Simulation summary

Crystal; Symmetry; Case; Method; Remark; Result; measured
VTiO3; Pm-3m; at 4 GPa; DFT (PBEsol); -; volume per atom 10.7 Å3/atom; -
zinc-blende silver(I) iodide; -; +3% equibiaxial strain in (001); DFT (PBE); doubtful; "average high-frequency dielectric constant 5.097; directionally averaged long-wavelength refractive index 2.258"; "unstrained AgI (sphalerite, F-43m): refractive index 2.22 (at 589 nm); unstrained AgI (zincblende, F-43m): electronic permittivity 4.9"
monoclinic RbTaO3; C2/m; +1.2% uniaxial strain along [010]; PET-OMAD-S (machine-learned potential); -; "strain energy per atom 0.919 meV atom⁻¹; uniaxial stress (tension positive) 1.511 GPa"; -
trigonal Al2In2ScYN6; P3m1, No. 156; +0.5% [0001] uniaxial strain; DFT (PBEsol); -; effective mass of electrons 0.51 m₀; -